At the SG4 level, the (100) surface plane of barium indium phosphide BaInP (Pnma) (15.2 Å thick layer) (remark: doubtful: it includes the strain energy of another functional's geometry) shows a surface energy of 0.80 J/m2.

According to vdW-DF3-opt1, a Se_N center (next to 4 W) in tantalum tungsten nitride TaWN2 (P3m1) (6.25% Se-doped) (remark: doubtful: the cells may differ in a second way, such as a distortion that only some of them made, so their differences needn't come from the stated change) has a density of states within about 0.4 eV of the Fermi level of 0.408 states/eV per atom.